Q: What does rev-vdW-DF2 give for the band of the Si-O stretch of OH bonded to Si (the higher in wavenumber of 2 such; one mode per cell) at the reacting site before the step Hf-O-H* + SiMe3(NMe2) → Hf-O-SiMe3* + HNMe2 (earlier: HfCl4 binds at O-H and loses Cl as HCl, then H2O replaces the grafted group's Cl with OH, releasing HCl (three times)) on α-cristobalite SiO2(101) with 4.9 single silanols per nm² (1.6 nm² cell) (remark: not checked against measurements)?
A: The IR band intensity per simulation cell (electric field along the surface normal) is 70 km/mol.